Ag10In6Ga [P-31m] / DFT-r2SCAN / absolute value of the nuclear quadrupole coupling constant of gallium: 8.47 MHz / highest NQR transition frequency for Ga: 4.23 MHz
Ba2YS3 [C2/m] / r2SCAN+rVV10 / wavelength at the reflectance minimum: 670 nm / dip reflectance: 1 %
Cu2NiGeO4 [Fmm2] / r2SCAN+U / absolute value of the nuclear quadrupole coupling constant of nickel: 35.1 MHz / highest NQR transition frequency for Ni: 17.8 MHz / principal component of the electric field gradient at the germanium site: 2.44 ×10²¹ V/m² / quadrupole asymmetry parameter for germanium: 0.87 / absolute value of the nuclear quadrupole coupling constant of germanium: 11.6 MHz / highest NQR transition frequency for Ge: 1.81 MHz
Cu8Zn2Si [C2/m] / DFT-r2SCAN / R at λ = 450 nm: 48 % / R at λ = 550 nm: 65 % / R at λ = 633 nm: 83 % / R at λ = 650 nm: 84 %
TlTcH2Br8 [C2/m] / r2SCAN+rVV10 / cell volume per atom: 27.3 Å³/atom
ThZr2F12 [C2/m] / DFT-r2SCAN / second-order elastic constant C11: 190 GPa / second-order elastic constant C12: 88.6 GPa / second-order elastic constant C13: 56.0 GPa / second-order elastic constant C22: 150 GPa / second-order elastic constant C23: 72.1 GPa / second-order elastic constant C33: 194 GPa
Y4Ag2AuAl [R-3m] / DFT-r2SCAN / second-order elastic constant C11: 117 GPa / second-order elastic constant C12: 61.3 GPa / second-order elastic constant C13: 50.1 GPa / second-order elastic constant C33: 129 GPa / second-order elastic constant C44: 28.6 GPa / second-order elastic constant C14: -10.3 GPa
La2Y3Se4 [Immm] / r2SCAN+rVV10 / mean La Bader volume: 28.5 Å³ / mean Y Bader volume: 20.0 Å³ / mean Se Bader volume: 31.7 Å³
YScTe2 [R3m] / r2SCAN+rVV10 / density of states at the Fermi level: 0.38 per eV per atom
monopotassium phosphoramidate [P21/c] / DFT-r2SCAN / occupation n_3p per K atom: 6.0 / K 3p-band center vs. VBM (occupied states): -10.99 eV / occupation n_3p per P atom: 1.2 / P 3p-band center vs. VBM (occupied states): -4.65 eV / occupation n_2p per O atom: 5.1 / O 2p-band center vs. VBM (occupied states): -1.99 eV
Ba2SrUO6 [P21/c] / DFT-r2SCAN / principal component of the electric field gradient at the barium site: -8.33 ×10²¹ V/m² / quadrupole asymmetry parameter for barium: 0.09 / absolute value of the nuclear quadrupole coupling constant of barium: 47.5 MHz / highest NQR transition frequency for Ba: 23.8 MHz / principal component of the electric field gradient at the strontium site: 1.69 ×10²¹ V/m² / quadrupole asymmetry parameter for strontium: 0.28
HoPt2Si2 [P4/nmm] / DFT-r2SCAN / CIELAB lightness L*: 71 / colour parameter a*: 0.00 / colour coordinate b*: 7 / chroma (C*ab): 7
Ni2ZnSi [P4/mmm] / DFT-r2SCAN / formation enthalpy: -0.39 eV per atom
C6H7BrClN [P-1] / r2SCAN+rVV10 / formation energy relative to the convex hull: 166 meV atom⁻¹ / E_coh per atom: 4.57 eV per atom / calculated density: 1.91 g/cc
C11H9NO4 [P21] / r2SCAN+rVV10 / principal component of the electric field gradient at the nitrogen site: -7.18 ×10²¹ V/m² / quadrupole asymmetry parameter for nitrogen: 0.20 / absolute value of the nuclear quadrupole coupling constant of nitrogen: 3.55 MHz / highest NQR transition frequency for N: 2.84 MHz
MgV4GaC2 [P-6m2] / DFT-r2SCAN / formation enthalpy: -0.45 eV per atom